{"compound": "TiW(110) [Fd-3m] [bcc (110)]/MgGeP2(110) [I-42d]", "method": "r²SCAN+rVV10 with HSE06 band edges", "remark": "this method failed a lab check: a barrier's change between two metals on one substrate", "n-type Schottky barrier [eV]": 0.70, "p-type Schottky barrier [eV]": 1.39}
{"compound": "P213 PdGa(110) on R3m GeTe(11-20)", "method": "r²SCAN+rVV10 with HSE06 band edges", "remark": "this method failed a lab check: a barrier's change between two metals on one substrate", "n-type Schottky barrier [eV]": 0.82}